DFT results

[r2SCAN+rVV10] CdCuAgGeSe4 (I-4): bulk modulus = 62 GPa
[DFT-PBEsol] In2GeTe (I-42d): bulk modulus = 42 GPa
[r2SCAN+rVV10] SnIn6Br8 (R-3): bulk modulus = 14 GPa
[DFT-r2SCAN] SnK3Se3 (P2_1/c): bulk modulus = 18 GPa
[DFT-r2SCAN] NiFeZr2Sb2 (R3m): bulk modulus = 139 GPa
[r2SCAN+U] CuVP2O8 (P2_1/m): bulk modulus = 55 GPa
[DFT-r2SCAN] Ga3Ti10As3 (P-62m): bulk modulus = 137 GPa
[r2SCAN+rVV10] MoMgB4 (P6/mmm): bulk modulus = 216 GPa